6-coordinate surface site on α-AlF3(01-12), reaction Al(HCOO)2* + F* → Al vacancy + AlF(HCOO)2(g) at a top Al atom (originally bonded to 6 F), in-plane supercell area: 1.92 nm2 by r2SCAN+rVV10 (remark: not checked against measurements; a state may be metastable) => desorption energy (E_des) of the etch product 6.86 eV
β-ZrF4 (100) surface, reaction Zr(OH)* + 3 F* → Zr vacancy + ZrF3(OH)(g) at a top Zr atom (originally bonded to 6 F), in-plane supercell area: 1.54 nm2 by RPBE//r2SCAN+rVV10 (remark: not checked against measurements) => desorption energy (E_des) of the etch product 0.87 eV